First-principles data

r²SCAN run on NdNiGa (space group Pnma) finished: first-neighbor distance r(Ni–Ga) = 2.47 Å, first-neighbor distance r(Nd–Ni) = 2.93 Å
r²SCAN run on BaAg3In2 (space group Cmcm, No. 63) finished: first-neighbor distance r(Ag–In) = 2.80 Å, Ag–Ag nearest-neighbor distance = 2.81 Å, first-neighbor distance r(Ba–Ag) = 3.51 Å